Simulation summary

Crystal, Symmetry, Case, Functional, Theoretical minimum direct energy gap [eV]
CdBH5, C2/c, on the lattice of ZnBH5, DFT (r2SCAN), 3.370